Computed values

compound	space group	theory	volume [Å³ per atom]
PtAg5	C2/m	EAM (force field)	16.3